Calculated properties

[PET-OMAD-S+D3(BJ) (machine-learned potential)] BaCdOS (space group P63mc): G_H = 21.98 GPa, E_VRH = 58.68 GPa, elastic tensor component C11 = 97.48 GPa, elastic tensor component C12 = 55.62 GPa, elastic tensor component C13 = 43.78 GPa, elastic tensor component C33 = 67.29 GPa
[MACE-MPA-0 (machine-learned potential)] HfCu3S4 (space group P-43m): G_H = 21.11 GPa, E_VRH = 51.76 GPa, elastic tensor component C11 = 68.33 GPa, elastic tensor component C12 = 13.06 GPa, elastic tensor component C44 = 17.61 GPa, ν_VRH = 0.226